Q: What does hybrid DFT (HSE06) give for the (10-10) surface of Ba3FeSb2O6 in P-3m1 (15.0 Å film) (remark: not the ground state; doubtful: the cells may be in different spin or electronic states, so their differences needn't come from the stated change)?
A: The vacuum work function is 2.58 eV.

Task: estimate the TM result for monoclinic RhZn2Ga (010) in P2_1/m, no. 11 (8.3 Å film).
Answer: vacuum work function 4.64 eV

Task: estimate the DFT-PBEsol result for the (100) surface of Nb2WSi2 in P4/mbm (9.8 Å film).
Answer: vacuum work function 4.44 eV

Task: estimate the HISS result for tetragonal Ti3GaC (100) in P4/mbm, no. 127 (8.7 Å film).
Answer: vacuum work function 2.58 eV

Task: estimate the HSE06+D3(BJ) result for a nanosheet of tetragonal Ti2SiAsTe2 in P-4m2, no. 115 (3 layers) (remark: doubtful).
Answer: vacuum work function 4.77 eV

Q: What does r²SCAN+rVV10 give for orthorhombic Ti6RuCu5 (010) in Cmm2, no. 35 (13.1 Å film)?
A: The vacuum work function is 4.35 eV.

Task: estimate the DFT (r2SCAN) result for a (110) thin film of La5AgZn4 (about 8 Å thick, with Li for the outermost Ag).
Answer: vacuum work function 3.12 eV

Q: What does HISS give for a (100) film of Ba3Al2Sn2 (about 11 Å thick)?
A: The vacuum work function is 3.33 eV.

Task: estimate the vdW-DF2 result for a (100) film of SrPd2InSn (about 9 Å thick (on the ordered crystal's own axes)).
Answer: vacuum work function 4.09 eV

Q: What does DFT (r2SCAN) give for trigonal LaVN2 (10-10) in P3_121, no. 152 (16.0 Å film) (remark: doubtful)?
A: The vacuum work function is 3.07 eV.

Q: What does AM05 give for the (110) surface of YScAgZn in F-43m (4.9 Å film)?
A: The vacuum work function is 2.60 eV.

Q: What does DFT-PBEsol give for tetragonal Mg2LaPt2 (100) in I4/mmm, no. 139 (4.1 Å film)?
A: The vacuum work function is 3.50 eV.

Task: estimate the WC result for rhombohedral MnFe4 (0001) in R-3m, no. 166 (4.0 Å film).
Answer: vacuum work function 3.62 eV

Task: estimate the r²SCAN+SOC result for the (110) surface of TaPt2Si3 in Pmc21 (10.0 Å film).
Answer: vacuum work function 4.91 eV

Q: What does DFT-PBEsol give for tetragonal UIrSi3 (100) in I4mm, no. 107 (8.2 Å film)?
A: The vacuum work function is 4.23 eV.

Task: estimate the DFT-PBEsol result for the (110) surface of ScTa4Fe5 in P4/mmm (6.4 Å film).
Answer: vacuum work function 4.49 eV

Task: estimate the DFT (LDA) result for the (101) surface of YCu4Al2 in I4/mmm (4.0 Å film).
Answer: vacuum work function 4.84 eV

Task: estimate the hybrid DFT (HSE06) result for the (10-11) surface of HfNi6Ge6 in P6/mmm (3.8 Å film).
Answer: vacuum work function 4.71 eV

Task: estimate the optPBE-vdW result for orthorhombic Ti3MoCo2Si3 (010) in Amm2, no. 38 (16.1 Å film).
Answer: vacuum work function 4.23 eV

Q: What does hybrid DFT (HSE06) give for monoclinic LaZrNbN3 (100) in P2_1/m, no. 11 (11.2 Å film)?
A: The vacuum work function is 3.04 eV.

Q: What does hybrid DFT (HSE06) give for orthorhombic TaWMo2 (010) in Imm2, no. 44 (4.5 Å film)?
A: The vacuum work function is 4.56 eV.

Task: estimate the DFT (r2SCAN) result for the (10-10) surface of LaIr2PdAl4 in R-3m (6.1 Å film).
Answer: vacuum work function 3.42 eV

Task: estimate the DFT (r2SCAN) result for the (100) surface of TiIrAl2 in I-4m2 (9.7 Å film).
Answer: vacuum work function 4.38 eV

Q: What does DFT-PBEsol give for hexagonal TaCrGe (10-10) in P-62m, no. 189 (17.4 Å film)?
A: The vacuum work function is 4.55 eV.